DFT results

Random substitution of tantalum by aluminum in tantalum mononitride (TaN) (Fm-3m, #225) (c = 2.9/100 per lattice site, or 6% relative to Ta sites only, static ions, directional average) was studied in LDA + Kubo-Greenwood on PBEsol geometries (remark: not checked against measurements; unreliable and perhaps mostly an artifact, as the method gives even the perfect crystal a sizable resistivity; the perfect host distorts too; part may come from the host's own distortion), where its residual (zero-temperature) resistivity equals 41.3 μΩ cm and its concentration-normalised residual resistivity of the defects equals 14 μΩ cm per % of sites.

Randomly placed Al atoms on Sc sites in Al3Sc (Pm-3m) (2.9 per 100 lattice sites, or 12% of the Sc sites, atoms at rest, averaged over directions) was studied in PBEsol + Kubo-Greenwood (remark: not checked against measurements), where its residual (zero-temperature) resistivity equals 30.6 μΩ cm and its concentration-normalised residual resistivity of the defects equals 11 μΩ cm per % of sites.

Randomly located nickel vacancy defects (V_Ni) in nickel monosilicide (NiSi) (Pnma, #62) (c = 3.1/100 per lattice site, or 6% relative to Ni sites only, static ions, directional average) was studied in LDA + Kubo-Greenwood on PBEsol geometries (remark: not checked against measurements), where its residual (zero-temperature) resistivity equals 30.1 μΩ cm and its concentration-normalised residual resistivity of the defects equals 9.6 μΩ cm per % of sites.

Random substitution of aluminum by lithium in lithium aluminide (LiAl) (Fd-3m, #227) (c = 6.2/100 per lattice site, or 12% relative to Al sites only, static ions, directional average) was studied in r2SCAN + Kubo-Greenwood on PBEsol geometries (remark: not checked against measurements; over 15% unsure, as the sampled cells differ), where its residual (zero-temperature) resistivity equals 78.1 μΩ cm and its concentration-normalised residual resistivity of the defects equals 12 μΩ cm per % of sites.

Randomly placed Al vacancies in Al3Zr (I4/mmm) (D023 structure, 2.9 per 100 lattice sites, or 4% of the Al sites, atoms at rest, averaged over directions) was studied in r2SCAN + Kubo-Greenwood on PBEsol geometries (remark: not checked against measurements), where its residual (zero-temperature) resistivity equals 56.3 μΩ cm and its concentration-normalised residual resistivity of the defects equals 20 μΩ cm per % of sites.

Randomly placed interstitial H atoms in WSi2 (I4/mmm) (5.8 per 100 lattice sites, atoms at rest, averaged over directions) was studied in LDA + Kubo-Greenwood on PBEsol geometries (remark: not checked against measurements; the extrapolation to zero broadening is over 20% unsure; the host has few or slow carriers, so it may be off severalfold; functionals differ widely on it), where its residual (zero-temperature) resistivity equals 10.2 μΩ cm and its concentration-normalised residual resistivity of the defects equals 1.8 μΩ cm per % of sites.

Random substitution of nitrogen by hydrogen in ditantalum nitride (Ta2N) (P-3m1, #164) (c = 6.1/100 per lattice site, or 18% relative to N sites only, static ions, directional average) was studied in PBEsol + Kubo-Greenwood (remark: not checked against measurements), where its residual (zero-temperature) resistivity equals 78.4 μΩ cm and its concentration-normalised residual resistivity of the defects equals 13 μΩ cm per % of sites.

Random substitution of aluminum by silicon in aluminum (Al) (Fm-3m, #225) (defect-to-lattice-site ratio 12.0:100, frozen ions, orientationally averaged) was studied in PBEsol + Kubo-Greenwood (remark: not checked against measurements), where its residual (zero-temperature) resistivity equals 4.9 μΩ cm and its concentration-normalised residual resistivity of the defects equals 0.41 μΩ cm per % of sites.